Compound	Theory	Result
Sn–V_O–Sc complex (threefold O site) in HfO2 at Δμ(O) = −3 eV	VASP (PBEsol, Makov-Payne)	optical depth of the first electron 2.92 eV; binding energy 1.33 eV
ZrO2 with a four-coordinated vacancy next to germanium under Δμ(O) = −3 eV conditions	our DFT code (r²SCAN, Freysoldt)	optical depth of the first electron 3.38 eV; correlation energy U -0.983 eV